Within r²SCAN+rVV10, a film of CaMoO4(001) on CaWO4(001) is found to have an ideal work of separation of 1.48 J/m^2, a shortest distance across the interface of 2.42 angstrom and an interface dipole potential step ΔV of 0.0213 eV.
Within r²SCAN+rVV10, a film of rock-salt NbN(100) on BaS(100) is found to have a shortest distance across the interface of 2.90 angstrom and an interface dipole potential step ΔV of 0.910 eV.
a CaZnF4(001)/MnSe(100) heterostructure was studied in r²SCAN+rVV10 with HSE06 band edges, where its valence-band edge of CaZnF4 above that of MnSe equals -5.21 eV and its conduction-band edge of CaZnF4 above that of MnSe equals 0.414 eV.
a BaSnF6(10-10)/hexagonal CdSe(11-20) heterostructure was studied in r²SCAN+rVV10 with HSE06 band edges, where its valence-band edge of BaSnF6 above that of CdSe equals -5.34 eV and its conduction-band edge of BaSnF6 above that of CdSe equals 0.953 eV.